Task: estimate the HSE06 hybrid DFT result for β-SrBr2 (Fm-3m).
Answer: theoretical least direct gap 5.64 eV

Q: What does HSE06 hybrid DFT give for BaSe$_{2}$S (P-42$_{1}$m, tetragonal)?
A: The theoretical least direct gap is 2.02 eV and the theoretical band gap with spin-orbit coupling is 1.85 eV.

Task: estimate the HSE06 hybrid DFT result for Ag$_{2}$BeSnSe$_{4}$ (I-4, tetragonal).
Answer: theoretical least direct gap 1.43 eV

Q: What does HSE06 hybrid DFT give for CuRhS$_{2}$ (P3m1, trigonal)?
A: The theoretical least direct gap is 1.71 eV.